Simulation summary

* dissociation of adsorbed Ni(PF$_{3}$)$_{2}$ into adsorbed Ni(PF$_{3}$) and PF$_{3}$ on the Al-terminated NiAl(100) surface: optB88-vdW//rev-vdW-DF2 (remark: this method puts whole depositions too far uphill) energy of reaction with all species adsorbed separately -1.32 eV
* amorphous Si2N2O with 1.7 NH2, 3.4 OH and 3.4 NH per nm², etch step (*N)(*O)2SiF + H2O(g) → (*N)(*O)SiF(OH) + *OH (H2O breaking the Si-O back bond), at the Si that starts bonded to F at 1.59, O at 1.62, O at 1.62 and N at 1.70 Å, whose 1.62 Å bond breaks, 1.18 nm² cell: HSE06-D3(BJ)//r2SCAN+rVV10 (remark: not checked against measurements; its edge-sharing tetrahedra may be unusually reactive; one patch of a glass that a learned potential made; one site of one small amorphous model; the surface is metastable, as it has a lower form) reaction energy from separated reactants to product -0.12 eV
* reaction MoH2Cp2* → MoH2(cyclo[CCHCHCHCH])(Cp)* + H* on Mo(111): rev-vdW-DF2 (remark: this method puts whole depositions too far uphill; an adsorbate's ring lies on the surface, and has nearly left its metal) energy of reaction with all species adsorbed separately -0.31 eV
* (111)-oriented silicon in which every top surface atom carries one F atom, etch step (*Si)SiF3 + Cl2(g) → *SiCl + SiClF3(g) (Cl2 breaking the last Si-Si back bond; once the site has reacted with 2 F2), 1.15 nm² supercell: rev-vdW-DF2//r2SCAN+rVV10 (remark: not checked against measurements; an adsorbed atom starts beneath the surface; may include the relief of strain in an etched pit) reaction energy from separated reactants to separated products -3.22 eV
* α-AlF$_{3}$(01$\bar{1}$2) decorated with a single added AlF$_{3}$ unit, ligand transfer F* + Al(CH3)3 → CH3* + AlF(CH3)2, which hands CH3 to the added Al atom (originally bonded to 5 F; already with 2 CH3 in place of as many F), surface unit cell of 1.92 nm²: HSE06-D3(BJ)//r2SCAN+rVV10 (remark: not checked against measurements; other bonds change too; the product has a lower form) reaction energy from the separated reactants to the separated products 1.34 eV, product desorption energy 2.41 eV
* reaction Ti(CH3)2Cp2* + H* → Ti(CH3)Cp2* + CH4* on Si/Ti-terminated C54-TiSi2(131) (axes a < b < c): RPBE//rev-vdW-DF2 (remark: this method puts whole depositions too far uphill; an adsorbate's ring lies on the surface, and has nearly left its metal) energy of reaction with all species adsorbed separately -1.00 eV
* hydroxylated anatase TiO2(001), with 4.7 terminal OH per nm², reaction O-H* + TiBr4 → O-TiBr3* + HBr (first ligand exchange), 1.28 nm² cell: RPBE//r2SCAN+rVV10 (remark: not checked against measurements) reaction energy from separated reactants to separated products 0.71 eV, ΔE$_{rxn}$ from the separated reactants to the separated products, at the most favourable site found 0.42 eV, reaction energy excluding product desorption (separated reactants to adsorbed products) 1.14 eV, desorption energy of the gaseous product -0.43 eV
* amorphous SiO$_{2}$ with 4.1 OH groups per square nanometer, reaction O-H* + O-NbF4* → (O)2NbF3* + HF (later ligand exchange; following O-H* + NbF5 → O-NbF4* + HF; the grafted Nb is bonded to one O and one OH of the surface), surface cell area 1.45 nm²: r2SCAN+rVV10 (remark: not checked against measurements; one patch of a glass that a learned potential made) reaction energy to the separated products 1.46 eV, E$_{rxn}$ to the isolated products, best site sampled 1.16 eV, ΔE$_{rxn}$ (adsorbed products, before desorption) 1.12 eV, desorption energy of the gaseous product 0.34 eV
* reaction Al(acac)(CH$_{3}$)* → Al(acac)* + CH$_{3}$* on Pt(111), acac: acetylacetonate: RPBE//rev-vdW-DF2 (remark: this method puts whole depositions too far uphill) energy of reaction with all species adsorbed separately -0.54 eV
* clean rutile SnO$_{2}$(110) surface, etch step *SnCl2 + HCl(g) → *SnCl2-Cl + H (on 1 O) (HCl splitting its H-Cl bond; once the site has reacted with 2 HCl), 1.29 nm² supercell: HSE06-D3(BJ)//r2SCAN+rVV10 (remark: not checked against measurements; a surface atom is also pulled from its site; other bonds change too; sensitive to the slab's thickness; the product isn't quite the equation's) reaction energy from separated reactants to product -2.20 eV
* the reaction CH3CH2OH* → CH2CH2OH* + H* on Rh(111) precovered with 1.9 (Cp) per nm², 1.57 nm² cell: optB88-vdW//rev-vdW-DF2 (remark: not checked against measurements) energy of reaction with all species adsorbed separately 0.09 eV
* reaction MoF$_{6}$* + SiCl$_{3}$* → MoF$_{5}$* + SiCl$_{3}$F* on hexagonal MoSi$_{2}$(10$\bar{1}$1) with Si termination: optB88-vdW//rev-vdW-DF2 (remark: this method puts whole depositions too far uphill; the surface itself rearranges) energy of reaction with all species adsorbed separately -0.56 eV
* elementary step CH$_{3}$C* + * → CH$_{3}$* + C* on Ir(100): rev-vdW-DF2 (remark: not checked against measurements) energy of reaction with all species adsorbed separately 0.39 eV
* the reaction ZrCl4* + AlCl3* → AlCl4* + ZrCl3* on Al-terminated D023-ZrAl3(110): rev-vdW-DF2 (remark: this method puts whole depositions too far uphill) energy of reaction with all species adsorbed separately 0.89 eV
* Ge(111) with a full layer of Br, one on each top Ge atom, etch step (*Ge)3GeBr + Cl2(g) → (*Ge)2GeBrCl + *GeCl (Cl2 breaking the Ge-Ge back bond), surface unit cell of 1.25 nm²: HSE06-D3(BJ)//r2SCAN+rVV10 (remark: not checked against measurements; an adsorbed atom ends beneath the surface) ΔE (separated reactants → product, best site) 0.80 eV
* reaction H2* → 2 H* on Si-terminated tetragonal WSi2(112) precovered with 4.8 CH per nm², 1.24 nm² surface supercell: RPBE//rev-vdW-DF2 (remark: not checked against measurements; the surface itself rearranges) energy of reaction with all species adsorbed separately -1.26 eV